Computed values

| formula | symmetry | case | functional | work function [eV] | measured |
|---|---|---|---|---|---|
| (001) C49 Si$_2$Zr surface | - | 9.2 Å thick film | GGA-PBE | 4.30 | Si2Zr (Cmcm): work function 3.95 eV |
| (001) rocksalt BiY surface | Fm-3m | 9.4 Å thick film | GGA-PBE | 3.77 | - |
| (11-20) CoCu surface | R-3m | 5.0 Å thick film | PBE+rVV10L | 4.49 | - |
| (100) NiSi$_2$Ti surface | Pmn2$_1$ | 5.7 Å thick film | vdW-DF-cx | 4.35 | - |
| (010) AuPdSn$_8$ surface | C222 | 11.5 Å thick film | optB88-vdW | 4.24 | - |
| (10-10) hexagonal close-packed Al surface | - | 9.8 Å thick film | GGA-PBE | 3.78 | Al (Fm-3m): work function 4.25 eV |
| (110) α-BW surface | - | 5.5 Å thick film | DFT-LDA | 5.05 | - |
| Cu | - | (001)-oriented film, about 11 Å thick, with cobalt in place of the outermost copper | GGA-PBE | 4.82 | - |